{"formula": "tetragonal ordered CuCrP0.5As0.5", "sg": "#99", "case": "sheared by +5.4% between the [110] and [001] axes", "xc": "GGA-PBEsol", "net magnetization [μ_B/atom]": 0.03}